Simulation summary

r²SCAN+rVV10 predicts that the ligand transfer F* + HBr → Br* + HF, which hands Br to a top Si atom (originally bonded to 3 N and 1 F) on β-Si3N4(0001) surface terminated with 6.0 F and 6.0 NH per nm² (1.50 nm^2 surface supercell) has a Bader charge of the reacting Si atom at the transition state of 3.06 e, a Bader charge of the reacting F atom at the transition state of -0.79 e, a Bader charge of the reacting H atom at the transition state of 0.64 e and a Bader charge of the reacting Br atom at the transition state of -0.58 e.

r²SCAN+rVV10 predicts that the etch step (*O)3Si(NH2) + H2O(g) → (*O)2Si(NH2)(OH) + *OH (H2O breaking the Si-O back bond) on α-cristobalite SiO2(101) at 4.9 NH2/nm² (supercell cross-section 1.63 nm²) (remark: the surface is metastable, as it has a lower form; charges from the smooth valence density) has a Bader charge of the reacting Si atom at the transition state of 3.22 e and a Bader charge of the reacting H atom at the transition state of 0.64 e.